Within GW (G₀W₀@HSE06), triclinic CdAlInGeSbAs3 (space group P1) is found to have a calculated band gap of 1.01 eV.
Within HSE06, tetragonal Au2GaAlSe4 (space group I-42m) is found to have a calculated band gap of 0.39 eV.
trigonal La3YS6 (space group P3m1) (ε_biax = -1.5% in the (11-20) plane, all other strains zero) was studied in r²SCAN50, where its calculated band gap equals 5.43 eV.
Within M08-HX, zinc-blende CdSe (space group F-43m) (+2% uniaxial strain along [110], other dimensions held) is found to have a calculated band gap of 3.66 eV. Experiment gives unstrained CdSe (zincblende, F-43m) a band gap of 1.67 eV.